Simulation summary

1. clean α-Al₂O₃(0001) slab, surface Al atom (bonded to 3 O, and to F of the adsorbate; 0.2 Å above the adsorbate-free surface's top heavy atom) beside intact adsorbed CH2F2, coverage 0.73 per nm²: PBEsol ΔSCF on r²SCAN+rVV10 geometries (remark: its lab check passed, but had no case like this; its calibration, in a metal, may not carry over) core-level Al 2p3/2 binding energy (from the vacuum level of the adsorbate-free surface, calibrated to one measured line) 78.84 eV
2. bare Al(111), surface Al atom (bonded to 6 Al, and to N of the adsorbate; 0.6 Å above the adsorbate-free surface's top heavy atom; one of 2 alike) beside intact adsorbed Ti(NMe2)4, coverage 0.91 per nm²: RPBE ΔSCF on r²SCAN+rVV10 geometries (remark: its lab check passed, but had no case like this; partly dissociated, with a bond stretched by over 18%) core-level Al 2p3/2 binding energy (from the Fermi level, calibrated to one measured line) 72.95 eV, core-level Al 2p3/2 binding-energy shift (relative to the substrate's own line) 0.30 eV
3. pristine AlN(10-10), surface Al atom (bonded to 3 N, and to N of the adsorbate; level with the adsorbate-free surface's top heavy atom) beside reacted SiMe3(NHSiMe3) (split into C5H16NSi2 (on Al and N) and CH3 (on Al)), coverage 0.59 per nm²: PBEsol ΔSCF on r²SCAN+rVV10 geometries (remark: its lab check passed, but had no case like this; its calibration, in a metal, may not carry over; other products may be lower) core-level Al 2p3/2 binding energy (from the vacuum level of the adsorbate-free surface, calibrated to one measured line) 77.76 eV